DFT results

With BEEF-vdW, we obtain for the (11-20) surface of AgCu3Ni2Sn2 [R-3m] (10.7 Å film) a work function of 4.70 eV.
Calculations on the (11-20) surface of MnHgSe2 [R-3m] (10.0 Å film) with PBEsol yield a net magnetic moment of 0.45 μB per atom.
Calculations on a copper dopant on a zinc site (site 1 of 2) in tetragonal ordered Cd0.2Zn0.8O [#119] (substituted fraction x = 1/20) with PBEsol yield a substitution energy of 2.58 eV.
Calculations on monoclinic YAgS2(100) [#12] (13.0-Å-thick slab) with r2SCAN yield a surface energy of 0.40 J/m².
Calculations on tetragonal HfV2Ga4(101) [#139] (4.0-Å-thick slab) with PBEsol yield a work function of 4.61 eV.
With r2SCAN, we obtain for monoclinic Cu2ZnSiS3Te [#8] a mean electron effective mass of 0.23 electron masses.
Calculations on tetragonal Fe3Pd4Ni [#139] with PBEsol yield a volume of 13.1 Å³ per atom.
With N12, we obtain for a niobium dopant on a tantalum site in tetragonal Ta2MoMn [#123] (substituted fraction x = 1/16) a density of states within about 0.4 eV of the Fermi level of 0.661 states/eV per atom.
Calculations on tetragonal trinickel boride [#82] with SOGGA (remark: doubtful: it includes the strain energy of another functional's geometry) yield a formation energy of -0.29 eV per atom. In the lab, Ni3B (orthorhombic, Pnma) shows a formation enthalpy of -88.9 kJ/mol, or -0.23 eV/atom (298 K).
With r2SCAN+rVV10, we obtain for TlFeBr3 [Pnma] a net magnetic moment of 0.80 μB per atom.
With LDA, we obtain for the neutral tellurium vacancy (site 5 of 5) in monoclinic Bi3SbSTe5 [#8] (vs. pure elements, 30 atoms/cell) a formation energy of 1.81 eV.
Calculations on hexagonal SrIn5(10-10) [#191] (4.5-Å-thick slab) with r2SCAN+rVV10 (remark: doubtful) yield a density of states within about 0.2 eV of the Fermi level of 0.533 states/eV per atom.
Calculations on triclinic Fe2Si8As3P5 [#1] with PBEsol yield a hole mass (harmonic mean over directions) of 2.006 m_e and an energy of mixing from FeSi4P4 and FeSi4As4 in the P1 structure of 9.193 meV/atom.
With PET-OMat-S (machine-learned potential), we obtain for Ti3AsSe3 [P63/m] a formation energy of -1.13 eV per atom.
Calculations on tetragonal CrRh [#123] with r2SCAN+rVV10 yield a density of states within about 0.2 eV of the Fermi level of 0.786 states/eV per atom and a mean Fermi velocity of 4.623 10⁵ m/s.
With r2SCAN-L, we obtain for the (001) surface of VP4 [C2/m] (9.8 Å film) a density of states within about 0.2 eV of the Fermi level of 0.393 states/eV per atom.
With vdW-DF-cx, we obtain for orthorhombic Pt5Pd4(010) [#71] (16.5-Å-thick slab) a density of states within about 0.2 eV of the Fermi level of 2.065 states/eV per atom.
With PBEsol, we obtain for tetragonal CaAu2In2 [#139] a formation energy of -0.49 eV per atom.
Calculations on tetragonal RhGa4(001) [#114] (9.7-Å-thick slab) with HSE06 (remark: doubtful) yield a density of states within about 0.2 eV of the Fermi level of 0.193 states/eV per atom.
With HSE06, we obtain for orthorhombic ordered W0.375Mo0.625 [#25] a density of states within about 0.4 eV of the Fermi level of 0.405 states/eV per atom, a shear modulus (Hill average) of 151.5 GPa, a Young's modulus (Hill average) of 389.8 GPa and a Poisson's ratio (Hill average) of 0.286.
Calculations on orthorhombic NbSiC2(100) [#31] (7.9-Å-thick slab) with PBEsol yield a surface energy of 2.05 J/m².
With HSE06, we obtain for the (100) surface of Li2ZnSiS4 [I-4] (11.1 Å film) a theoretical smallest direct gap of 4.178 eV.
Calculations on Pd substituting for Ni (next to 4 Co, 2 Fe, 2 Mn and 4 Ni) in MnFeCo2Ni4 [P-4m2] (1 in 16) with r2SCAN+rVV10 yield a substitution energy of 0.15 eV.
With r2SCAN+rVV10, we obtain for a 2D sheet of hexagonal lead(II) oxide [#186] (1L) a mean distance to the nearest neighbour of 2.234 Å, a height between the outermost atoms of 2.860 Å and a lattice constant a of 3.971 Å.
With PET-MAD-S 1.6 (machine-learned potential), we obtain for monoclinic Hf2Ti2P5 [#12] a transverse speed of sound in a polycrystal of 3.624 km/s and an elastic Debye temperature of 454.9 K.
With HSEsol, we obtain for a (001)-oriented slab of CaMgF4 (thickness ≈ 8 Å, indices referred to the ordered cell, Br substituted for the outermost F) a theoretical band gap of 5.80 eV.
Calculations on a sheet of 2H-VSe2 [P63/mmc] (1 layer) with HLE17 yield a theoretical band gap of 0.32 eV.
Calculations on a 2D sheet of MgAl2Se4 with r2SCAN yield a lattice constant a of 3.888 Å and a height between the outermost atoms of 9.554 Å.
Calculations on tetragonal BaRuZnP(100) [#129] (4.0-Å-thick slab) with optB88-vdW yield a work function of 3.55 eV.
Calculations on monoclinic Ni2GaS3(010) [#9] (16.2-Å-thick slab) with HISS yield a work function of 5.81 eV.
Calculations on a 2D sheet of triclinic niobium oxide dibromide [#2] (1L) with TM yield a mean electron effective mass of 0.66 electron masses.
Calculations on the (100) surface of YTi2Ir2 [I4/mmm] (6.3 Å film) with r2SCAN yield a theoretical band gap of 0.00 eV.